Calculated properties

[transition-state theory on ωB97M-V//r2SCAN+rVV10] GaAs(110), with one OH on each top Ga and one H on each top As, etch step *Ga + *OH + HF(g) → *Ga-F + H2O(g) (HF turning OH into H2O), 1.35 nm² surface cell (remark: not checked against measurements; the products lie above the transition state; the surface is metastable, as it has a lower form): log10 of the rate of crossing the barrier in s⁻¹ (from the gas at 1 Torr, per free site, 600 °C) = 3.9, log10 of the rate constant of crossing the barrier in s⁻¹ (from the adsorbed state, 25 °C) = 6.4, log10 of the rate constant of crossing the barrier in s⁻¹ (from the adsorbed state, 250 °C) = 8.8, log10 of the rate constant of crossing the barrier in s⁻¹ (from the adsorbed state, 600 °C) = 10.0
[transition-state theory on ωB97M-V//r2SCAN+rVV10] H-covered Si(001)-2×1, with one C atom just under the site, reaction Si2H6(g) + H* → SiH3* + SiH4(g) (exchange with a surface group; the molecule's Si atom gives one of its own H atoms to the leaving group, and takes the surface's) at a surface Si atom, 2.36 nm² cell (remark: not checked against measurements): log10 of the rate of crossing the barrier in s⁻¹ (from the gas at 1 Torr, per free site, 400 °C) = -9.4, log10 of the rate of crossing the barrier in s⁻¹ (from the gas at 1 Torr, per free site, 600 °C) = -6.6, log10 of the rate of crossing the barrier in s⁻¹ (from the gas at 1 Torr, per free site, 800 °C) = -4.8, log10 of the rate of crossing the barrier in s⁻¹ (from the gas at 1 Torr, per free site, 1000 °C) = -3.5, log10 of the rate constant of crossing the barrier in s⁻¹ (from the adsorbed state, 400 °C) = -2.1, log10 of the rate constant of crossing the barrier in s⁻¹ (from the adsorbed state, 600 °C) = 1.3